Simulation summary

Formula  Space group  Functional  Result
triclinic C$_{17}$H$_{14}$CoN$_{2}$O$_{4}$  P$\bar{1}$  r²SCAN+rVV10  stiffness coefficient c$_{11}$ 47.1 GPa; stiffness coefficient c$_{12}$ 11.6 GPa; stiffness coefficient c$_{13}$ 8.5 GPa; stiffness coefficient c$_{22}$ 39.9 GPa; stiffness coefficient c$_{23}$ 12.5 GPa; stiffness coefficient c$_{33}$ 31.8 GPa
C12H8CuN2O4  Cc  r²SCAN+rVV10  stiffness coefficient c$_{46}$ 13.1 GPa
tetragonal CuF$_{3}$Rb  I4/mcm  r²SCAN  stiffness coefficient c$_{11}$ 75.0 GPa; stiffness coefficient c$_{12}$ 18.5 GPa; stiffness coefficient c$_{13}$ 41.0 GPa; stiffness coefficient c$_{33}$ 145 GPa; stiffness coefficient c$_{44}$ 33.2 GPa; stiffness coefficient c$_{66}$ 19.7 GPa
orthorhombic Au$_{2}$Ga$_{4}$SrY  Amm2  r²SCAN  stiffness coefficient c$_{11}$ 133 GPa; stiffness coefficient c$_{12}$ 68.8 GPa; stiffness coefficient c$_{13}$ 34.0 GPa; stiffness coefficient c$_{22}$ 150 GPa; stiffness coefficient c$_{23}$ 48.0 GPa; stiffness coefficient c$_{33}$ 162 GPa
orthorhombic CuSSe$_{2}$TlZr  Cmcm  r²SCAN  stiffness coefficient c$_{11}$ 105 GPa; stiffness coefficient c$_{12}$ 22.2 GPa; stiffness coefficient c$_{13}$ 19.0 GPa; stiffness coefficient c$_{22}$ 54.6 GPa; stiffness coefficient c$_{23}$ 23.1 GPa; stiffness coefficient c$_{33}$ 137 GPa
monoclinic C$_{4}$H$_{18}$CaCl$_{2}$O$_{8}$  C2/c  r²SCAN+rVV10  stiffness coefficient c$_{44}$ 12.2 GPa; stiffness coefficient c$_{55}$ 8.6 GPa; stiffness coefficient c$_{66}$ 7.7 GPa; stiffness coefficient c$_{15}$ -6.2 GPa; stiffness coefficient c$_{25}$ -3.8 GPa; stiffness coefficient c$_{35}$ -7.5 GPa
Zn3(AsO4)2·4H2O  P-1  r²SCAN  stiffness coefficient c$_{44}$ 20.4 GPa; stiffness coefficient c$_{55}$ 26.5 GPa; stiffness coefficient c$_{66}$ 17.6 GPa; stiffness coefficient c$_{14}$ -1.1 GPa; stiffness coefficient c$_{15}$ 10.3 GPa; stiffness coefficient c$_{16}$ -5.0 GPa
monoclinic BaCr$_{2}$Nb$_{2}$O$_{11}$  C2  r²SCAN+U  stiffness coefficient c$_{11}$ 77.3 GPa; stiffness coefficient c$_{12}$ 11.5 GPa; stiffness coefficient c$_{13}$ 26.6 GPa; stiffness coefficient c$_{22}$ 85.5 GPa; stiffness coefficient c$_{23}$ 31.5 GPa; stiffness coefficient c$_{33}$ 96.8 GPa
monoclinic Ba$_{2}$Ir$_{3}$O$_{8}$  C2/m  r²SCAN  stiffness coefficient c$_{11}$ 138 GPa; stiffness coefficient c$_{12}$ 71.9 GPa; stiffness coefficient c$_{13}$ 90.7 GPa; stiffness coefficient c$_{22}$ 233 GPa; stiffness coefficient c$_{23}$ 117 GPa; stiffness coefficient c$_{33}$ 209 GPa
monoclinic PPtS$_{2}$Y$_{4}$  P2/m  r²SCAN  stiffness coefficient c$_{11}$ 142 GPa; stiffness coefficient c$_{12}$ 49.8 GPa; stiffness coefficient c$_{13}$ 69.2 GPa; stiffness coefficient c$_{22}$ 152 GPa; stiffness coefficient c$_{23}$ 59.8 GPa; stiffness coefficient c$_{33}$ 125 GPa
orthorhombic BiCSc$_{4}$Sn  Cmcm  r²SCAN  stiffness coefficient c$_{44}$ 27.6 GPa; stiffness coefficient c$_{55}$ 73.0 GPa; stiffness coefficient c$_{66}$ 27.8 GPa
rhombohedral O$_{3}$ScV  R$\bar{3}$  r²SCAN+U  stiffness coefficient c$_{15}$ 9.7 GPa
α-CuI$_{2}$O$_{6}$  -  r²SCAN  stiffness coefficient c$_{44}$ 31.5 GPa; stiffness coefficient c$_{55}$ 30.6 GPa; stiffness coefficient c$_{66}$ 19.0 GPa; stiffness coefficient c$_{15}$ 14.3 GPa; stiffness coefficient c$_{25}$ 1.3 GPa; stiffness coefficient c$_{35}$ 7.4 GPa
tavorite FO$_{4}$PV  -  r²SCAN+U  stiffness coefficient c$_{46}$ -8.0 GPa
orthorhombic GePdY$_{2}$  Amm2  r²SCAN  stiffness coefficient c$_{44}$ 26.5 GPa; stiffness coefficient c$_{55}$ 60.2 GPa; stiffness coefficient c$_{66}$ 56.7 GPa
C18H12CrF6  P-1  r²SCAN+rVV10  stiffness coefficient c$_{45}$ 1.3 GPa; stiffness coefficient c$_{46}$ 0.4 GPa; stiffness coefficient c$_{56}$ -1.4 GPa